DFT results

Ti(NMe2)4 adsorbed on bare GaAs(110), coverage 0.74 per nm², intact by rev-vdW-DF2//r2SCAN+rVV10 (remark: the same calculation in r2SCAN+rVV10 missed its lab check) => ΔE<sub>ads</sub> (negative means binding) -1.04 eV
CoCp(CO)2 adsorbed on bare β-Si3N4(0001), molecular adsorption, coverage 0.67 nm⁻² by ωB97M-V//r2SCAN+rVV10 (remark: not checked against measurements; the surface is metastable, as it has a lower form) => ΔE<sub>ads</sub> (negative means binding) -6.46 eV
Al(N(CH3)2)2(Me-amd) adsorbed on Al-terminated Ni2Al3(10-11), Me-amd: N,N'-dimethylacetamidinate by RPBE//rev-vdW-DF2 (remark: the same calculation in rev-vdW-DF2 missed its lab check) => binding energy to the surface (negative if bound) -0.77 eV, formation energy ΔE<sub>f</sub> with respect to solid aluminum and gaseous CH<sub>4</sub>, NH<sub>3</sub> and H<sub>2</sub> 7.96 eV
SiH(CH<sub>3</sub>)<sub>3</sub> on Ir(111) in the presence of preadsorbed acac (3.1 ligands/nm²), 1.61 nm² cell, acac: acetylacetonate by optB88-vdW//rev-vdW-DF2 (remark: the same calculation in rev-vdW-DF2 missed its lab check on clean surfaces; the layer has a lower arrangement that the search missed; the search may have missed a lower arrangement of the layer) => binding energy to the surface (negative if bound) -0.49 eV
SiH2I2 adsorbed on Si-terminated tetragonal MoSi2(112) precovered with 3.6 (Cp) per nm², 1.65 nm² cell by RPBE//rev-vdW-DF2 (remark: the same calculation in rev-vdW-DF2 missed its lab check on clean surfaces; the search may have missed a lower arrangement of the layer) => binding energy to the surface (negative if bound) 0.26 eV
Al(EtCp) adsorbed on Al-terminated NiAl(100) by r2SCAN+rVV10//rev-vdW-DF2 (remark: the same calculation in rev-vdW-DF2 missed its lab check; an adsorbate's ring lies on the surface, and has nearly left its metal) => binding energy to the surface (negative if bound) -2.84 eV, formation energy E<sub>f</sub> with respect to solid aluminum and gaseous CH<sub>4</sub> and H<sub>2</sub> 6.21 eV
H2 adsorbed on Si-terminated TaSi2(10-12) precovered with 11.8 Si per nm², 1.53 nm² cell by rev-vdW-DF2 (remark: this method missed its lab check on clean surfaces) => binding energy to the surface (negative if bound) -0.08 eV, E<sub>ads</sub> − E<sub>ads</sub>(clean surface), positive if weaker -0.02 eV
TiCl4 adsorbed on Al-terminated γ-TiAl(110) precovered with 3.7 CH3CH(CH2)CH3 per nm², slab cell with a surface area of 1.37 nm² by r2SCAN+rVV10//rev-vdW-DF2 (remark: the same calculation in rev-vdW-DF2 missed its lab check on clean surfaces; the layer rearranges into a higher form than its reference, and a lower one may exist; may include a further rebuilding of the surface; the slab's lower magnetic state isn't used) => binding energy to the surface (negative if bound) -0.89 eV, E<sub>ads</sub> − E<sub>ads</sub>(clean surface), positive if weaker 1.74 eV
TiCpCl3 adsorbed on Al-terminated Al3Ti(110) precovered with 8.6 Cl per nm², 1.4 nm² cell by r2SCAN+rVV10//rev-vdW-DF2 (remark: the same calculation in rev-vdW-DF2 missed its lab check on clean surfaces; the surface itself rearranges; an adsorbed state may be short-lived; may include a further rebuilding of the surface; the layer is metastable) => binding energy to the surface (negative if bound) -0.55 eV
EtSH adsorbed on AlN(10-10), with one F on each top Al and one H on each top N, molecular adsorption, coverage 1.08 nm⁻² by HSE06-D3//r2SCAN+rVV10 (remark: not checked against measurements) => ΔE<sub>ads</sub> (negative means binding) -0.70 eV
iPrOH adsorbed on Si(111), with one Cl on each top Si atom, molecular adsorption, coverage 0.87 nm⁻² by ωB97M-V//r2SCAN+rVV10 (remark: not checked against measurements) => ΔE<sub>ads</sub> (negative means binding) -0.29 eV
SiMe3Cl adsorbed on bare tetragonal SrTiO3(001), TiO2-ended, molecular adsorption, coverage 0.83 nm⁻² by r2SCAN+rVV10 (remark: not checked against measurements; the real surface's reconstruction is left out; at best metastable, as a reacted form is lower in r2SCAN+rVV10) => ΔE<sub>ads</sub> (negative means binding) -0.81 eV
W(CO)<sub>6</sub> on hydroxylated β-Ga<sub>2</sub>O<sub>3</sub>(010) with 5.8 nm⁻² terminal and 5.8 nm⁻² bridging OH, molecular adsorption, coverage 0.73 nm⁻² by ωB97M-V//r2SCAN+rVV10 (remark: not checked against measurements) => ΔE<sub>ads</sub> (negative means binding) -0.80 eV
GaMe3 adsorbed on bare Re(0001), coverage 0.95 per nm², intact by vdW-DF2 (remark: the same calculation in r2SCAN+rVV10 missed its lab check; at best metastable, as a reacted form is lower in r2SCAN+rVV10) => ΔE<sub>ads</sub> (negative means binding) -0.56 eV
RuCl4 adsorbed on Ru/Si-terminated CsCl-type RuSi(110) precovered with 4.1 N(CH3)2 per nm², slab cell with a surface area of 0.97 nm² by RPBE//rev-vdW-DF2 (remark: the same calculation in rev-vdW-DF2 missed its lab check on clean surfaces; the surface itself rearranges; the layer rearranges into a higher form than its reference, and a lower one may exist; an adsorbed state may be short-lived) => binding energy to the surface (negative if bound) 1.58 eV, E<sub>ads</sub> − E<sub>ads</sub>(clean surface), positive if weaker 3.92 eV
acetylacetone (enol) adsorbed on bare anatase TiO2(001), molecular adsorption, coverage 0.78 nm⁻² by rev-vdW-DF2//r2SCAN+rVV10 (remark: the real surface's reconstruction is left out; the surface is metastable, as it has a lower form; at best metastable, as a reacted form is lower in r2SCAN+rVV10; a bond of the surface opens) => ΔE<sub>ads</sub> (negative means binding) -1.97 eV